First-principles data

Compound, Case, Functional, Remark, Infrared intensity per cell for polarization perpendicular to the surface [km/mol]
amorphous SiO2 with 4.1 OH per nm², "band of the Si-O stretch of OH bonded to Si (mixed with the motion of the slab's own bonds; one mode per cell) at the reacting site after the step O-H* + O-SiCl3* → (O)2SiCl2* + HCl (earlier: SiCl4 binds at O-H and loses Cl as HCl), 1.5 nm² cell", r²SCAN+rVV10, "not checked against measurements; one small patch, and a learned potential made the glass; the product may have lower forms", 0.0